We ran PET-MAD-S 1.6 (machine-learned potential) on Nb2AsP (Cm) and found that its bulk modulus is 163 GPa. We ran AM05 on the (100) face of CoNiSi2 (P21) (13.2-Å-thick slab) and found that its density of states within about 0.2 eV of the Fermi level is 0.335 states/eV per atom. We ran r2SCAN+rVV10 on O substituting for P in BP (R3m) (1 in 25) and found that its net spin moment of the cell is 1 μB and its largest spin moment on one atom is 0.034 μB. When Fe3Ni (Cmmm) is calculated with DFT-PBEsol, the lattice constant b is 3.904 Å, the lattice constant c is 7.838 Å, the density is 8.518 g/cm³, the mean distance to the nearest neighbour is 2.417 Å and the shortest distance between two atoms is 2.413 Å. When Ag3Al4 (I4/mmm) is calculated with EAM (force field), the bulk modulus is 91 GPa. We ran optB88-vdW on phosphorus at the tellurium position (P_Te) (site 4 of 5) in HfPt2SeTe5 (P3m1) (1-in-20 replacement) (remark: doubtful: it includes the strain energy of another functional's geometry) and found that its substitution energy is 0.35 eV. When a 2D slab of Ta2SiS2 (R-3m) (1 ML) is calculated with PBE+D3(BJ), the work function is 5.02 eV. We ran r2SCAN+rVV10 on TiCrI6 (R3) and found that its magnetic moment is 0.50 μB per atom. When Lu3ScGa2Al2O12 (R3) is calculated with DFT-PBEsol, the hole mass (harmonic mean over directions) is 2.857 m_e. When HfSeTe (P3m1) is calculated with PET-MAD-S 1.6 (machine-learned potential) (remark: doubtful: it includes the strain energy of another functional's geometry), the formation energy is -1.25 eV per atom. We ran PBE+D3(BJ) on Hf3S5Se (Cm) and found that its hole mass (harmonic mean over directions) is 0.409 m_e. When Pb9Cd3SeS5Te6 (Cm) is calculated with PET-OMAD-S (machine-learned potential), the bulk modulus is 49 GPa. We ran DFT-HSE06 on MoPt3SSe4Te3 (Pm) and found that its theoretical band gap is 0.00 eV. We ran DFT-PBEsol on TiSiO4 (Pmn21) (remark: doubtful: it includes the strain energy of another functional's geometry) and found that its formation energy is -2.89 eV per atom. We ran DFT-PBE on the (11-20) face of YAl3N4 (P3m1) (4.9-Å-thick slab) and found that its electron affinity is 2.72 eV. When the (11-20) face of niccolite (NiAs) (5.5-Å-thick slab) is calculated with DFT-PBE, the mean distance to the nearest neighbour is 2.355 Å, the distance between the film's outermost nuclei is 3.697 Å and the shortest distance between two atoms is 2.320 Å.